Computed values

crystal & symmetry & system & theory & remark & result \\
\hline
C on O's site near the interface of amorphous HfO2 on amorphous In2O3 & - & 6.4 Å into the amorphous In2O3 from interface 1 & TASK & one site in one model; one charge is only metastable; includes a wider rearrangement of the stack; a lower state of another sort isn't counted; an unsure charge correction; the same calculation in HSE06 missed its lab check & thermodynamic charge-state transition energy (+6/+5) measured from the valence band top of amorphous In$_{2}$O$_{3}$ 3.76 eV \\
RuO$_{2}$ & P4$_{2}$/mnm & S$_\text{i}$ defect, H$_{2}$S and H$_{2}$ partial pressures of 1 bar each, compound formation neglected & r²SCAN & not checked against measurements; run without spin, though r2SCAN would give the crystal moments & log10 of the sulfur solubility (atoms per host atom) at 100 °C -52.5; log10 of the sulfur solubility (atoms per host atom) at 400 °C -30.6; log10 of the sulfur solubility (atoms per host atom) at 800 °C -20.3 \\
GaN & - & Al$_\text{Ga}$-Li$_\text{Ga}$, charge 0, spin 1, about C1 symmetry, nucleus: Ga with 4 N at 1.92 to 1.94 Å, 1.94 Å from the atom with the most spin & PBEsol on HSE06 geometries & the isotropic part lacks core polarization & Fermi contact term for ⁶⁹Ga -36.6 MHz; Ga-69 dipolar hyperfine constant A$_{dip}$ (A∥ = A$_{iso}$ + 2A_dip) 1.00 MHz \\
fluorinated monoclinic HfO$_{2}$(001) with 7.6 × 10¹⁴ bridging F atoms/cm² & - & surface O atom (bonded to 2 Hf, and to Mo of the adsorbate; 0.3 Å below the adsorbate-free surface's top heavy atom) beside intact adsorbed MoF6, surface coverage 0.95 nm⁻² & r2SCAN on r2SCAN+rVV10 geometries & one of several forms of this termination; the surface is metastable, as it has a lower form; partly dissociated, with a bond stretched by over 18%; at best metastable, as a reacted form is lower & Q$_{Bader}$ of O (ground state) -1.07 e; Q$_{Bader}$ of O (final state, incl. core-hole charge) -0.71 e \\
NiSi & Pnma & F randomly substituted for Si, 3.1 defects per 100 lattice sites, i.e. 6% of the Si sublattice & GGA-PBEsol & a cell changed shape, which a film might not allow & minimum interatomic distance r$_{min}$ for F-F pairs 2.54 Å; shortest F–Si distance 2.64 Å; shortest F–Ni distance 2.01 Å; minimum interatomic distance r$_{min}$ for Si-Si pairs 2.55 Å; shortest Si–Ni distance 2.19 Å; minimum interatomic distance r$_{min}$ for Ni-Ni pairs 2.55 Å \\
a shorted capacitor of polar (Pca21) Hf0.5Zr0.5O2 (111) between Ir(111) electrodes & - & 6 cation planes thick, ordered alloy, fcc Ir strained to fit the film, abrupt single-domain model, polarization counted from cubic fluorite, with 1/2 O added and 1/2 H added for each outermost cation at its top interface, polarized toward the top interface & r2SCAN+rVV10 & not checked against measurements & P$_{z}$(film center)/P$_{z}$(bulk) 129 % \\
elementary step HCOOH* → COOH* + H* on Ir(211) precovered with 1.6 cyclopentadienyl groups per nm² & - & surface cell area 1.82 nm² & harmonic transition-state theory on rev-vdW-DF2 & this method missed its lab check on clean surfaces' barriers; any barrier to entering the layer is left out & log10 of the probability of reaction per impinging gas molecule at 300 °C, provided the layer does not block it 0.0 \\
reaction TiCpCl3* → Ti(cyclo[CCHCHCHCH])Cl3* + H* on Si/Ti-terminated C54-TiSi2(131) (axes a < b < c) & - & - & harmonic transition-state theory on RPBE//rev-vdW-DF2 & an adsorbate's ring lies on the surface, and has nearly left its metal; close to its periodic image, so may depend on the cell's size; the barrier may be too low, as DFT didn't follow the whole path; a much lower path may exist; it probably has a faster way to split & 300 °C reverse rate constant per site at unit coverages, log10(k/s⁻¹) 4.5 \\
Al(N(CH3)2)3 adsorbed on Al/Sc-terminated Al3Sc(111) precovered with 5.4 I per nm² & - & surface cell area 2.03 nm² & optB88-vdW//rev-vdW-DF2 & a rough estimate, and no saddle & barrier to passage of the molecule through the surface layer, measured from the gas phase 0.20 eV \\
fluorosilicate glass (SiOF) with 7% F (modelled as Si36F8O68) & - & reaction Si-O + H2S → Si-SH + H-O of one molecule with one Si-O bond, at one 1.61 Å bond picked as typical, with the attacked Si bonded to 4 O, and the leaving O to 2 Si at an angle of 168° to the bond, at the transition state & r2SCAN+rVV10 & the glass is a bond-switching model & interatomic distance from the attacked Si center to the leaving-group O 1.94 Å; r(Si_attacked–S_molecule) 2.33 Å; separation of the migrating hydrogen from the molecule-derived sulfur 1.99 Å; interatomic distance between the departing O and the migrating H 1.01 Å \\
Y_i in amorphous W$_{39}$Si$_{23}$N$_{38}$ & - & geometry-optimized from the largest cavities, site average & r²SCAN & not checked against measurements; a learned potential made the glass; an estimate, as the glass settled further at some sites; the glass settled further at some sites & dissolution energy relative to bulk Y -2.40 eV \\
tetragonal SrTiO$_{3}$ & I4/mcm & Al$_\text{Ti}$-H$_\text{i}$, charge +1, spin 1/2, about C1 symmetry, nucleus: O with 1 Al at 1.89 Å, 1 Ti at 2.17 Å and 2 Sr at 2.67 to 2.81 Å, with the most spin & DD-PBE0 on HSE06 geometries & some of the distortion may be the host's own & a$_{iso}$(¹⁷O) -39.7 MHz; uniaxial hyperfine constant b of the oxygen-17 nucleus (A∥ = a + 2b) -77.4 MHz; eQV_zz/h at the ¹⁷O nucleus -8.54 MHz; N↑ − N↓ in the atom's Voronoi cell 0.496 electrons \\
the reaction CH3CH(CH3)OH* → CH3CH(CH3)O* + H* on Ru(0001) precovered with 2.9 PF3 per nm² & - & 1.02 nm² cell & harmonic transition-state theory on RPBE//rev-vdW-DF2 & any barrier to entering the layer is left out; may be too fast, as any rise to the separated fragments isn't counted & log10 of the probability of reaction per impinging gas molecule at 300 °C, provided the layer does not block it -11.0 \\
a Ga vacancy near the interface of pseudomorphic Al0.25Ga0.75N on GaN(0001) & - & 3.6 Å into the GaN from interface 1, the Ga face, (0001), of GaN against Al0.25Ga0.75N, at a site bonded to 4 N & TASK & one site in one model; one charge is only metastable; the defect moves or rebonds away from this site; includes a wider rearrangement of the stack; the same calculation in HSE06 missed its lab check & +4/+3 trap level above the GaN valence band edge -0.62 eV \\
a-Ga-Zn-O (cation ratio Ga:Zn = 5:1) & - & O atom (bonded to 3 Ga at 1.84 to 1.89 Å), pristine, quenched model 5 & LAK on r2SCAN geometries & such values missed their lab check; a learned potential made the glass & NQCC C_Q for ¹⁷O 4.55 MHz \\
monoclinic Ga$_{2}$O$_{3}$ & - & Ce$_\text{Ga}$ defect, q = +1 defect on the Ga(oct) site, excl. free-carrier scattering, directional avg. & PBEsol (partly with r2SCAN force constants) + T-matrix and Boltzmann transport & the same calculation in r2SCAN missed its lab check on dopants that give free carriers; the defect's scattering is probably a little low & κ$_{L}$ at 300 K with 1 × 10¹⁷ defects/cm³ 17.0 W m⁻¹ K⁻¹; κ$_{L}$ at 300 K with 1 × 10¹⁸ defects/cm³ 16.8 W m⁻¹ K⁻¹; 300 K lattice thermal conductivity at a defect density of 1E19 cm-3 15.9 W m⁻¹ K⁻¹; lattice heat conductivity for 1 × 10²⁰ defects per cubic centimetre at 300 K 12.0 W m⁻¹ K⁻¹; phononic thermal conductivity at 300 K with 1 × 10²¹ defects per cubic centimetre 5.90 W m⁻¹ K⁻¹ \\
cubic Y$_{2}$O$_{3}$ & - & Co$_\text{Y}$ defect, Y site type: 6 × O at mean 2.28 Å, spin polarization 4 μB at q = 0 and 3 μB at q = -1 & r²SCAN & such values missed their lab check & Franck–Condon relaxation energy in charge state 0 after a vertical transition from charge state -1 0.95 eV; S$_{HR}$ in charge state 0, from the geometry of charge state -1 18; effective mode energy in charge state 0, one-dimensional 0/-1 configuration coordinate 46 meV; Franck–Condon relaxation energy in charge state -1 after a vertical transition from charge state 0 1.02 eV; S$_{HR}$ in charge state -1, from the geometry of charge state 0 21; effective mode energy in charge state -1, one-dimensional 0/-1 configuration coordinate 43 meV \\
AlCl₃ adsorbed on F-precovered (8.6 nm⁻²) Al-terminated Al₃Ta(110) & - & 1.4 nm² cell & RPBE//rev-vdW-DF2 & the same calculation in rev-vdW-DF2 missed its lab check on clean surfaces; the surface itself rearranges & E$_{ads}$ (negative if bound) -0.44 eV \\
MoP & P$\bar{6}$m2 & structure type WC, shear plane (0001), shear direction [2$\bar{1}$$\bar{1}$0], other σ$_{ij}$ = 0 & r²SCAN & - & true shear stress at a shear strain of 21% 26.1 GPa \\
reaction [Sr(C$_{6}$H$_{4}$O$_{2}$)(H$_{2}$O)$_{6}$] + H$_{2}$O ⇌ [Sr(C$_{6}$H$_{4}$O$_{2}$)(OH)(H$_{2}$O)$_{6}$]⁻ + H⁺ in aqueous solution & - & ligand, in any protonation state: catecholate & ωB97M-V/C-PCM//B3LYP-D4 with no outer waters and a literature proton hydration energy & the same calculation in ωB97M-V/SMD missed its lab check & −log K$_{a}$ at 25 °C 16.4 \\
low-cristobalite SiO$_{2}$(101) with 4.9 single silanol groups per square nanometre & - & reaction O-AlEt2* + OH → O-AlEt(OH)* + Et (ligand's substitution by a radical; following O-H* + AlEt3 → O-AlEt2* + C2H6; the grafted Al is bonded to one O and one OH of the surface), 1.63 nm² surface cell & r2SCAN+rVV10 & - & interatomic distance of the newly created Al-O bond in the reaction product 1.76 Å \\
3C-SiC crystal (F-43m) with 1.5×10²¹ cadmium atoms per cubic centimeter incorporated on 3.12% of its silicon sites & - & neutral dopants in a periodic supercell, undoped r2SCAN lattice parameters, without SOC & TASK on r2SCAN geometries & not checked against measurements & ΔE$_{C}$ on doping (host-core aligned) 0.195 eV; Bloch character retained by the conduction band edge 93 %; Cd contribution to the conduction band minimum 3.9 %; CBM exchange splitting ΔE$_{ex}$ (minority − majority) 0.017 eV \\
hydroxylated hexagonal La2O3(0001), with 10.0 OH per nm² & - & band of the O-H stretch of OH bonded to Hf and La (one mode per cell) at the reacting site after the step O-H* + O-HfCl3* → (O)2HfCl2* + HCl (earlier: HfCl4 binds at O-H and loses Cl as HCl), 1.2 nm² cell & rev-vdW-DF2 & not checked against measurements; one of several forms of this termination; the product may have lower forms & absolute IR intensity A per cell (E-field perpendicular to the surface) 16 km/mol \\
bare (110) surface of RuAl & - & ordered monolayer of the phosphonic acid C6H2F5O3P (R-PO(OH)2 → RPO3H* + ½ H2, R = pentafluorophenyl), 2-molecule cell, 3.99 molecules/nm² & rev-vdW-DF2 & this kind of calculation missed its lab check; r2SCAN+rVV10's magnetism here may be an artefact & monolayer height, measured from the uncoated surface's highest atom to the molecules' highest atom with H omitted 8.7 Å \\
polar orthorhombic (Pca21) HfO$_{2}$ with Ca on 6.25% of the cation sites and compensating vacancies on 3.12% of the O sites & - & lattice-matched to the polar phase's (001) plane under 0% biaxial strain, own minimum-energy orientation, cation disorder from a single Hf$_{30}$Ca$_{2}$O$_{62}$ SQS & r2SCAN+rVV10 & - & average Bader charge per Ca atom 1.58 e; average Bader charge per Hf atom 2.72 e; average Bader charge per O atom -1.37 e \\
aqueous reaction H15FSi10 (SMILES F[SiH]1[SiH]2[SiH2][SiH]3[SiH2][SiH]([SiH2]2)[SiH2][SiH]1[SiH2]3) + S(O)2(OH)(OOH) → H15FOSi10 (SMILES F[SiH]1O[SiH]2[SiH2][SiH]3[SiH2][SiH]([SiH2]2)[SiH2][SiH]1[SiH2]3) + H2SO4 & - & in pure water, 1 M undissociated molecules, continuum solvation only & ωB97M-V/SMD//B3LYP-D4 & checked against only a few measurements & free energy of reaction ΔG$_{r}$ (T = 25 °C) -522.4 kJ/mol; electronic energy of reaction -526.7 kJ/mol \\
Zn+Sn co-substituted AlN in the zinc blende structure (cation site fractions: Zn 8.33%, Sn 8.33%) & - & σ = 0, single SQS configuration, Al$_{40}$Zn$_{4}$Sn$_{4}$N$_{48}$ & HSE06 on r2SCAN+rVV10 geometries & not checked against measurements & valence band edge relative to the wurtzite VBM, with levels aligned at the anions 0.34 eV; CBO with respect to the wurtzite phase (anion-aligned, positive if higher than in wurtzite) 0.00 eV \\
the gas-phase oxidative addition Ir(C2H4)(acac) + CH3CH2I → Ir(C2H4)(C2H5)(acac)I & - & acac: acetylacetonate & PW6B95-D3(BJ)//ωB97X-D3(BJ) & the same calculation in ωB97M-V missed its lab check on activation energies; backside and radical paths weren't searched & singlet TS enthalpy relative to isolated reactants (T = 298 K) -51.3 kJ/mol \\
SiH2Cl2 adsorbed on Si-terminated IrSi(011) (axes b < a < c) precovered with 2.5 CH2CHCH2 per nm² & - & surface cell area 1.57 nm² & RPBE//rev-vdW-DF2 & the same calculation in rev-vdW-DF2 missed its lab check on clean surfaces; an adsorbed state may be short-lived & adsorption energy difference from the bare surface (positive if weaker) -0.01 eV \\
amorphous In-Ga oxide (In:Ga = 3:1) & - & In atom (bonded to 6 O at 2.04 to 2.33 Å), defect-free, quenched sample 6 & r2SCAN with semicore states & such values missed their lab check, which had only other elements; a learned potential made the glass; the sign means little, as η is near 1 & C_Q(¹¹⁵In) 256 MHz \\
zinc-blende GaAs & F-43m & O on As's site next to Zn on Ga's site, charge 0, C3v symmetry, local vibrational mode: the highest of 2, 2-fold degenerate & HSE06 at r2SCAN's lattice & - & ω$_{harm}$ (64-site cell, 1 k-point) 397 cm-1 \\
tetragonal (P42/nmc) HfO2 with La on 6.25% of the cation sites and H on 3.12% of the anion sites & - & stress-free, one quasi-random Hf30La2O62H2 cell & r²SCAN & not checked against measurements; the tetragonal cell is distorted, and is tetragonal only on average & shortest lattice parameter of the pseudocubic cell 5.097 Å; intermediate edge length of the pseudocubic cell 5.114 Å; longest pseudocubic lattice parameter 5.213 Å \\